Calculated properties

| Compound | Space group | System | Functional | Remark | Result |
|---|---|---|---|---|---|
| Fe2CoNi | Pmmm | +2% biaxial strain in the (001) plane | PET-OMat-S (machine-learned potential) | - | energy relative to the unstrained cell -6.413 meV/atom; mean in-plane stress, positive in tension -0.024 GPa |
| Zr2HfSiO8 | C222, No. 21 | - | mBJ | doubtful | electron effective mass 1.11 electron masses |
| Hg6SSe2Te3 | P3m1 | - | rSCAN | - | computed band gap 0.0 eV |
| HfZrV2O8 | C222 | - | PBE | - | formation energy -2.9 eV per atom |
| Si3C2Ge | Imm2 | - | vdW-DF-C09 | - | density of states within about 0.2 eV of the Fermi level 0.130 states/eV per atom |
| IrSbTe | Pca21, No. 29 | - | PET-OMat-S+D3(BJ) (machine-learned potential) | - | volume 22 Å³ per atom |
| ordered Sn0.5Ge0.25Si0.25 | P-4m2, No. 115 | - | GFN1-xTB (tight binding) | - | elastic constant C44 19.21 GPa; Poisson's ratio (Hill average) 0.389; Vickers hardness (empirical estimate) 2.391 GPa; longitudinal speed of sound in a polycrystal 4.156 km/s; transverse speed of sound in a polycrystal 1.775 km/s; elastic Debye temperature 196.8 K |
| BiMnCo2O6 | Cmcm | - | PBE+U | - | lattice constant a 7.956 Å; lattice constant b 12.33 Å; lattice constant c 5.460 Å |